gaseous TiCl3(NH3)⁻, triplet, anion of: amminetrichlorotitanium / ωB97X-D3(BJ) / Hirshfeld charge of the titanium atom 0.12 e / partial charge per Cl atom (Hirshfeld) -0.44 e / Hirshfeld charge on the NH3 ligand 0.20 e / Hirshfeld spin density on Ti 1.80 / Hirshfeld atomic spin population of each Cl 0.05 / integrated Hirshfeld spin density on the NH₃ ligand 0.05